wurtzite GaN (space group P63mc), Mn on Ga's site next to interstitial N, charge -1, spin 2, about Cs symmetry, nucleus: Ga with 4 N at 1.92 to 1.96 Å, 3.07 Å from the atom with the most spin, mean of 2 alike by HSE → e²qQ/h for ⁶⁹Ga -10.7 MHz, EFG asymmetry (Vxx − Vyy)/Vzz 0.44, spin density integrated over the atom's Voronoi cell 0.006 electrons, l = 0 projected spin population in the atom's PAW sphere 0.002 electrons, PAW-sphere p spin population of the atom 0.002 electrons, d-projected spin magnetization within the atom's PAW sphere 0.002 electrons
beta-gallia (space group C2/m, #12), complex formed by a Be-on-Ga substitution and a Be-on-Ga substitution, charge -1, spin 1/2, on the Ga site with 4 O at a mean 1.84 Å and the Ga site with 4 O at a mean 1.84 Å, about Cs symmetry, nucleus: Ga with 6 O at 1.92 to 2.21 Å, 4.41 Å from the atom with the most spin, mean of 2 alike by HSE → e²qQ/h for ⁶⁹Ga 11.8 MHz, EFG asymmetry (Vxx − Vyy)/Vzz 0.74, spin density integrated over the atom's Voronoi cell 0.000 electrons